Simulation summary

fluorosilicate glass (SiOF) with 7% F (modelled as Si36F8O68), reaction Si-O + HF → Si-F + H-O of one molecule with one Si-O bond, at one 1.62 Å bond picked as typical, with the attacked Si bonded to 4 O, and the leaving O to 2 Si at an angle of 142° to the bond / PBE0-D3(BJ) on r2SCAN+rVV10 geometries (remark: not checked against measurements; the glass is a bond-switching model) / encounter complex energy relative to the infinitely separated molecule and glass: -0.41 eV